Crystal; Symmetry; Case; Theory; Remark; Result
tetragonal VS2 (vanadium disulfide); P42/mnm, No. 136; -; r2SCAN; -; density of states N(E) averaged over approximately EF ± 0.2 eV 0.729 states/eV per atom
hexagonal YGa2; P6/mmm, No. 191; -; PBEsol; -; "density of states N(E) averaged over approximately EF ± 0.2 eV 0.413 states/eV per atom; mean carrier speed at the Fermi energy 6.384 10⁵ m/s; G_VRH 58.93 GPa; polycrystalline Young's modulus (Hill) 142.4 GPa; stiffness matrix element C11 190.3 GPa; stiffness matrix element C12 55.58 GPa"
tetragonal TiNiSi2; P4/mmm, No. 123; +1.5% biaxial strain in (110), no Poisson relaxation; PBEsol; -; "density of states N(E) averaged over approximately EF ± 0.2 eV 0.497 states/eV per atom; mean carrier speed at the Fermi energy 4.039 10⁵ m/s; energy relative to the unstrained structure 6.551 meV atom⁻¹; avg. in-plane stress (+ = tension) 5.660 GPa"
InGa2Sb2As; P3m1; +0.5% biaxial strain in the (11-20) plane; PBE; -; density of states N(E) averaged over approximately EF ± 0.2 eV 0.070 states/eV per atom
A15 vanadium-gallium; -; nonmagnetic calculation; PBEsol; -; "density of states N(E) averaged over approximately EF ± 0.2 eV 1.854 states/eV per atom; energy relative to the ferromagnetically initialized configuration 0.00 meV per V atom"
tetragonal Nb2S5; I4/mmm, No. 139; at 7.5 GPa; PW91; -; density of states N(E) averaged over approximately EF ± 0.2 eV 0.376 states/eV per atom
orthorhombic YGe3; Cmcm, No. 63; biaxially strained by -3% in the (001) plane; LDA; -; "density of states N(E) averaged over approximately EF ± 0.2 eV 0.294 states/eV per atom; energy relative to the unstrained structure 18.07 meV atom⁻¹; avg. in-plane stress (+ = tension) -5.162 GPa"
auricupride (AuCu3); -; -; LDA (VWN); -; "density of states N(E) averaged over approximately EF ± 0.2 eV 0.270 states/eV per atom; mean carrier speed at the Fermi energy 8.551 10⁵ m/s"
L12 YTl3; -; -; SCAN; doubtful; density of states N(E) averaged over approximately EF ± 0.2 eV 0.472 states/eV per atom
HfZr3Si2Ge2; Pm; -; PBE; -; density of states N(E) averaged over approximately EF ± 0.2 eV 0.230 states/eV per atom
Cu3Au-type PdCu3; -; -; PBE; -; "density of states N(E) averaged over approximately EF ± 0.2 eV 0.369 states/eV per atom; G_VRH 48.15 GPa; polycrystalline Young's modulus (Hill) 130.2 GPa; stiffness matrix element C11 184.9 GPa; stiffness matrix element C12 128.3 GPa; stiffness matrix element C44 68.74 GPa"
trigonal RuNi2Co3; P3m1, No. 156; at the lattice parameters of RuRh2Co3; PBE; -; "density of states N(E) averaged over approximately EF ± 0.2 eV 1.272 states/eV per atom; spin polarisation in the vicinity of the Fermi level -44.23 %; max. atomic spin moment ms 1.800 Bohr magnetons"